Calculations on mercury(II) hydroxide fluoride (P2₁2₁2₁) with r²SCAN yield an average Hg vibrational frequency ωav of 85 cm-1, an average O vibrational frequency ωav of 436 cm-1, an average H vibrational frequency ωav of 1632 cm-1 and an average F vibrational frequency ωav of 201 cm-1.